diffusion of the pair of substitutional Cl and a vacancy on Al sites along the Σ5 (310)[001] symmetric tilt grain boundary in CsCl-type IrAl by RPBE (remark: not checked against measurements) → energy change on moving the defect from bulk IrAl to the boundary (negative if energetically favourable) -2.03 eV